formula; symmetry; method; result
C7H9CoNO7; No. 2; r2SCAN+U+rVV10; "electron occupation of the 2p subshell per carbon atom 2.4; centroid of the occupied C 2p PDOS (E_VBM = 0) -5.47 eV; electron occupation of the 2p subshell per oxygen atom 4.9; centroid of the occupied O 2p PDOS (E_VBM = 0) -4.07 eV"
RhSbF6; No. 225; r²SCAN; "electron occupation of the 4d subshell per rhodium atom 7.1; centroid of the occupied Rh 4d PDOS (E_VBM = 0) -1.41 eV; electron occupation of the 5s subshell per antimony atom 1.7; centroid of the occupied Sb 5s PDOS (E_VBM = 0) -5.67 eV; electron occupation of the 5p subshell per antimony atom 0.9; centroid of the occupied Sb 5p PDOS (E_VBM = 0) -6.31 eV"
Bi3Nb12Sb; No. 47; r²SCAN; "electron occupation of the 5s subshell per antimony atom 1.3; antimony 5s band centre (filled states only, Fermi level at zero) -10.65 eV; electron occupation of the 5p subshell per antimony atom 3.3; antimony 5p band centre (filled states only, Fermi level at zero) -4.24 eV"
Al3Au2IrTiHf2; No. 38; r²SCAN; "electron occupation of the 5d subshell per gold atom 9.4; gold 5d band centre (filled states only, Fermi level at zero) -5.81 eV; electron occupation of the 3p subshell per aluminum atom 2.5; aluminum 3p band centre (filled states only, Fermi level at zero) -3.50 eV"
Ga3Ni4Ca2Si; No. 115; r²SCAN; "electron occupation of the 3p subshell per silicon atom 3.1; silicon 3p band centre (filled states only, Fermi level at zero) -3.38 eV"
VP2O7; P21/c; r2SCAN+U; "electron occupation of the 3d subshell per vanadium atom 2.9; centroid of the occupied V 3d PDOS (E_VBM = 0) -3.69 eV; electron occupation of the 3p subshell per phosphorus atom 1.1; centroid of the occupied P 3p PDOS (E_VBM = 0) -6.31 eV; electron occupation of the 2p subshell per oxygen atom 5.0; centroid of the occupied O 2p PDOS (E_VBM = 0) -3.91 eV"
Sn8AgPd2; No. 12; r²SCAN; "electron occupation of the 4d subshell per palladium atom 9.3; palladium 4d band centre (filled states only, Fermi level at zero) -3.56 eV; electron occupation of the 4d subshell per silver atom 9.8; silver 4d band centre (filled states only, Fermi level at zero) -4.91 eV; electron occupation of the 5s subshell per tin atom 1.6; tin 5s band centre (filled states only, Fermi level at zero) -6.90 eV"
C13H12N2O5; No. 2; r2SCAN+rVV10; "electron occupation of the 2p subshell per nitrogen atom 2.5; centroid of the occupied N 2p PDOS (E_VBM = 0) -6.88 eV"
PbRb6Cl8; No. 148; r2SCAN+rVV10; "electron occupation of the 4p subshell per rubidium atom 6.0; centroid of the occupied Rb 4p PDOS (E_VBM = 0) -8.98 eV; electron occupation of the 6s subshell per lead atom 1.9; centroid of the occupied Pb 6s PDOS (E_VBM = 0) -5.67 eV; electron occupation of the 6p subshell per lead atom 1.3; electron occupation of the 3p subshell per chlorine atom 5.7"
C16H20Cl2NiO10; No. 2; r2SCAN+rVV10; "electron occupation of the 3d subshell per nickel atom 8.2; centroid of the occupied Ni 3d PDOS (E_VBM = 0) -1.23 eV; electron occupation of the 1s subshell per hydrogen atom 0.6; centroid of the occupied H 1s PDOS (E_VBM = 0) -6.60 eV; electron occupation of the 2p subshell per carbon atom 2.6; centroid of the occupied C 2p PDOS (E_VBM = 0) -5.28 eV"
Ni8Sb; No. 139; r²SCAN; "electron occupation of the 3d subshell per nickel atom 8.9; nickel 3d band centre (filled states only, Fermi level at zero) -2.13 eV; electron occupation of the 5s subshell per antimony atom 1.6; antimony 5s band centre (filled states only, Fermi level at zero) -11.17 eV; electron occupation of the 5p subshell per antimony atom 3.6; antimony 5p band centre (filled states only, Fermi level at zero) -5.53 eV"
Rb6I5Br; C2/m; r2SCAN+rVV10; "electron occupation of the 4p subshell per rubidium atom 6.0; centroid of the occupied Rb 4p PDOS (E_VBM = 0) -9.35 eV; electron occupation of the 5p subshell per iodine atom 5.8; centroid of the occupied I 5p PDOS (E_VBM = 0) -0.43 eV; electron occupation of the 4p subshell per bromine atom 5.8; centroid of the occupied Br 4p PDOS (E_VBM = 0) -0.92 eV"
AgAuZn2; Fm-3m; r²SCAN; "electron occupation of the 4d subshell per silver atom 9.9; silver 4d band centre (filled states only, Fermi level at zero) -5.43 eV; electron occupation of the 5d subshell per gold atom 9.8; gold 5d band centre (filled states only, Fermi level at zero) -5.18 eV; electron occupation of the 3d subshell per zinc atom 10; zinc 3d band centre (filled states only, Fermi level at zero) -7.89 eV"
Au4AgCa2Ge3; No. 115; r²SCAN; "electron occupation of the 4p subshell per germanium atom 3.4; germanium 4p band centre (filled states only, Fermi level at zero) -3.31 eV"
VNbMnO6; No. 8; r2SCAN+U; "electron occupation of the 2p subshell per oxygen atom 4.9; centroid of the occupied O 2p PDOS (E_VBM = 0) -3.64 eV"
Ga3InAu4Sr2; No. 115; r²SCAN; "electron occupation of the 4s subshell per gallium atom 1.5; gallium 4s band centre (filled states only, Fermi level at zero) -6.32 eV; electron occupation of the 4p subshell per gallium atom 2.5; gallium 4p band centre (filled states only, Fermi level at zero) -2.96 eV"
Ga2MgH2F6; No. 164; r2SCAN+rVV10; "electron occupation of the 4s subshell per gallium atom 0.7; centroid of the occupied Ga 4s PDOS (E_VBM = 0) -3.78 eV; electron occupation of the 4p subshell per gallium atom 0.8; centroid of the occupied Ga 4p PDOS (E_VBM = 0) -2.19 eV; electron occupation of the 1s subshell per hydrogen atom 1.1; centroid of the occupied H 1s PDOS (E_VBM = 0) -0.78 eV"
V4ZnGa3; Pmna; r²SCAN; "electron occupation of the 3d subshell per vanadium atom 4.0; vanadium 3d band centre (filled states only, Fermi level at zero) -1.69 eV; electron occupation of the 3d subshell per zinc atom 9.9; zinc 3d band centre (filled states only, Fermi level at zero) -7.67 eV; electron occupation of the 4s subshell per gallium atom 1.1; gallium 4s band centre (filled states only, Fermi level at zero) -7.29 eV"
Mg6Ca5Ba; No. 65; r²SCAN; "electron occupation of the 5p subshell per barium atom 6.0; barium 5p band centre (filled states only, Fermi level at zero) -13.90 eV"
Mn3Co; I4/mmm; r²SCAN; "electron occupation of the 3d subshell per manganese atom 5.6; manganese 3d band centre (filled states only, Fermi level at zero) -3.27 eV; electron occupation of the 3d subshell per cobalt atom 7.9; cobalt 3d band centre (filled states only, Fermi level at zero) -2.21 eV"
AlBiTeO6; No. 163; r²SCAN; "electron occupation of the 5s subshell per tellurium atom 0.7; centroid of the occupied Te 5s PDOS (E_VBM = 0) -10.00 eV; electron occupation of the 5p subshell per tellurium atom 1.3; centroid of the occupied Te 5p PDOS (E_VBM = 0) -5.96 eV; electron occupation of the 2p subshell per oxygen atom 5.1; centroid of the occupied O 2p PDOS (E_VBM = 0) -3.21 eV"
C12H14CaN4O8; C2/c; r2SCAN+rVV10; "electron occupation of the 2p subshell per carbon atom 2.8; centroid of the occupied C 2p PDOS (E_VBM = 0) -4.52 eV; electron occupation of the 2p subshell per oxygen atom 4.6; centroid of the occupied O 2p PDOS (E_VBM = 0) -3.46 eV; electron occupation of the 2p subshell per nitrogen atom 2.7; centroid of the occupied N 2p PDOS (E_VBM = 0) -5.16 eV"
AuY3Se2; No. 71; r2SCAN+rVV10; "electron occupation of the 4d subshell per yttrium atom 2.1; yttrium 4d band centre (filled states only, Fermi level at zero) -2.75 eV; electron occupation of the 5d subshell per gold atom 9.5; gold 5d band centre (filled states only, Fermi level at zero) -5.14 eV; electron occupation of the 4p subshell per selenium atom 4.6; selenium 4p band centre (filled states only, Fermi level at zero) -4.42 eV"
V2BaLi2O7; No. 155; r²SCAN; "electron occupation of the 5p subshell per barium atom 6.0; centroid of the occupied Ba 5p PDOS (E_VBM = 0) -9.78 eV; electron occupation of the 3d subshell per vanadium atom 2.9; centroid of the occupied V 3d PDOS (E_VBM = 0) -2.67 eV; electron occupation of the 2p subshell per oxygen atom 5.0; centroid of the occupied O 2p PDOS (E_VBM = 0) -1.61 eV"
InRbBr6; No. 1; r2SCAN+rVV10; "electron occupation of the 4p subshell per rubidium atom 6.0; centroid of the occupied Rb 4p PDOS (E_VBM = 0) -9.47 eV; electron occupation of the 5s subshell per indium atom 0.9; centroid of the occupied In 5s PDOS (E_VBM = 0) -5.78 eV; electron occupation of the 5p subshell per indium atom 1.5; electron occupation of the 4p subshell per bromine atom 5.3"
C12H32O22Yb2; P-1; r2SCAN+rVV10; "electron occupation of the 2p subshell per carbon atom 2.5; centroid of the occupied C 2p PDOS (E_VBM = 0) -4.74 eV; electron occupation of the 2p subshell per oxygen atom 4.8; centroid of the occupied O 2p PDOS (E_VBM = 0) -3.17 eV"
La6P2N; P21/c; r2SCAN+rVV10; "electron occupation of the 2p subshell per nitrogen atom 3.9; nitrogen 2p band centre (filled states only, Fermi level at zero) -3.24 eV"
SnGa2; No. 139; r²SCAN; "electron occupation of the 4s subshell per gallium atom 1.3; gallium 4s band centre (filled states only, Fermi level at zero) -5.12 eV; electron occupation of the 4p subshell per gallium atom 1.8; gallium 4p band centre (filled states only, Fermi level at zero) -4.33 eV; electron occupation of the 5s subshell per tin atom 1.5; tin 5s band centre (filled states only, Fermi level at zero) -6.42 eV"
PaBiO4; No. 141; r²SCAN; "electron occupation of the 5f subshell per protactinium atom 1.5; centroid of the occupied Pa 5f PDOS (E_VBM = 0) -2.38 eV; electron occupation of the 2p subshell per oxygen atom 4.8; centroid of the occupied O 2p PDOS (E_VBM = 0) -2.88 eV"
CuRu5Si4; No. 123; r²SCAN; "electron occupation of the 4d subshell per ruthenium atom 7.6; ruthenium 4d band centre (filled states only, Fermi level at zero) -2.96 eV; electron occupation of the 3d subshell per copper atom 9.6; copper 3d band centre (filled states only, Fermi level at zero) -2.72 eV; electron occupation of the 3p subshell per silicon atom 2.5; silicon 3p band centre (filled states only, Fermi level at zero) -5.09 eV"
Ge2TeS; No. 11; r²SCAN; "electron occupation of the 4s subshell per germanium atom 1.9; centroid of the occupied Ge 4s PDOS (E_VBM = 0) -7.29 eV; electron occupation of the 4p subshell per germanium atom 2.0; electron occupation of the 5s subshell per tellurium atom 1.8; centroid of the occupied Te 5s PDOS (E_VBM = 0) -11.36 eV; electron occupation of the 5p subshell per tellurium atom 4.1"
Ti8C3O3N; No. 166; r²SCAN; "electron occupation of the 2p subshell per nitrogen atom 4.1; nitrogen 2p band centre (filled states only, Fermi level at zero) -5.84 eV"